Computed values

compound  space group  system  theory  remark  hole conductivity effective mass (directional harmonic mean) [m_0]
ordered Zr0.75Ti0.25O2  P-43m  -  HSE06  doubtful  2.302
NO2YZr  I212121  at 12 GPa  r2SCAN  -  1.072
delafossite CuLaO2  R-3m  -0.8% biaxial strain in the (10-10) plane  HSE06  doubtful  2.895
BiNbO4  I41/a  on the lattice of BiVO4  r2SCAN  -  1.359
N  P63/mmc  +2% biaxial strain in the (0001) plane  PBEsol+D3  doubtful  3.317
C8H2Cl4O4  C2/m  at 3 GPa  BEEF-vdW  -  3.849
O2Si  P21/c  -  PBEsol  -  3.270
ordered W0.75Mo0.25O3  I4mm  at 3 GPa  mTASK  doubtful  1.514